Within optB88-vdW on rev-vdW-DF2 geometries, an ordered monolayer of the carboxylic acid C8H8O2 (R-COOH → RCOO* + ½ H2, R = benzyl) on clean Ir(111) (2-molecule cell, 3.93 molecules/nm²) (remark: this kind of calculation missed its lab check; such changes were mostly too negative; noisy by about 0.05 eV) is found to have a change in work function after coating (Δφ) of -1.77 eV.
An ordered monolayer of the sulfonic acid C6H6O3S (R-SO3H → RSO3* + H*, R = phenyl, H* on a surface anion) on bare MgO(100) surface (2-molecule cell, 3.79 molecules/nm²) was studied in r2SCAN+rVV10 on rev-vdW-DF2 geometries (remark: this kind of calculation missed its lab check; such changes were mostly too negative), where its vacuum level shift ΔE_vac on coating, excluding band bending equals -0.19 eV.
Within BEEF-vdW on rev-vdW-DF2 geometries, an ordered monolayer of the phosphonic acid C11H23O3P (R-PO(OH)2 → RPO3H* + H*, R = undec-10-enyl, H* on a surface anion) on pristine m-ZrO2(-111) (1-molecule cell, 2.25 molecules/nm²) (remark: this kind of calculation missed its lab check; such changes were mostly too negative; protons moved, so the layer isn't quite the equation's product) is found to have a vacuum level shift ΔE_vac on coating, excluding band bending of -0.78 eV.
An ordered monolayer of the carboxylic acid C13H23F3O2 (R-COOH → RCOO* + H*, R = 12,12,12-trifluorododecyl, H* on a surface anion) on bare rutile TiO2(110) (2.61 molecules per nm², 1 per cell) was studied in optB88-vdW on rev-vdW-DF2 geometries (remark: this kind of calculation missed its lab check; sensitive to the slab's thickness; such changes were mostly too negative), where its vacuum level shift ΔE_vac on coating, excluding band bending equals -0.34 eV.